DFT results

formula & space group & theory & result \\
\hline
monoclinic As1 Cl6 Hg1 Li1 & C2 & r2SCAN+rVV10 & [101] hole mass 1.6 m₀; [10$\bar{1}$] hole mass 3.3 m₀; hole mass along the b-axis 3.5 m₀ \\
monoclinic Cs3 Nd2 S6 Sm1 & C2/m & r2SCAN+rVV10 & hole mass along the b-axis 0.77 m₀; m$_{h}$* along a 0.78 m₀; effective hole mass along the ab-plane normal 4.1 m₀ \\